Calculated properties

NiZnNI [R3m]
functional: LDA
density of states within about 0.2 eV of the Fermi level: 0.539 states/eV per atom
mean Fermi velocity: 2.642 10⁵ m/s
spin polarisation near the Fermi level: -29.97 %
largest spin moment on one atom: 0.994 μB

Al2CuNi [P4/mmm]
functional: PBE
density of states within about 0.2 eV of the Fermi level: 0.235 states/eV per atom
mean Fermi velocity: 8.847 10⁵ m/s